Simulation summary

We ran r2SCAN on ScPt5Zn4 in P4/mmm and found that its real part of the dielectric function at 633 nm is -8.9 and its imaginary part of the dielectric function at 633 nm is 17.
When Pd2PtSb4 in C2/m is calculated with r2SCAN, the mean atoms-in-molecules (AIM) basin volume for Pd is 19.4 Å³, the mean atoms-in-molecules (AIM) basin volume for Pt is 21.6 Å³ and the mean atoms-in-molecules (AIM) basin volume for Sb is 23.7 Å³.